Computed values

When a Hf atom (in Cl2Hf; bonded to 2 Cl, and to 4 O of the surface) of the adsorbed product of the step O-H* + O-HfCl3* → (O)2HfCl2* + HCl (earlier: HfCl4 binds at O-H and loses Cl as HCl) on amorphous HfO2 with 6.7 OH per nm² (coverage 0.84 per nm²) is calculated with r²SCAN on r²SCAN+rVV10 geometries (remark: one small patch, and a learned potential made the glass; the product may have lower forms), the Bader charge of Hf (ground state) is 2.53 e, the Bader charge of Hf (with the core hole, counting its charge) is 2.63 e and the adsorbate's gain of Bader electrons with the core hole (which overstates the charge transfer) is 0.61.